Y2MgRu2 [C2/c] by DFT-r2SCAN -> mean Bader effective charge QB of Y 1.52 e, mean Bader effective charge QB of Mg 1.37 e, mean Bader effective charge QB of Ru -2.20 e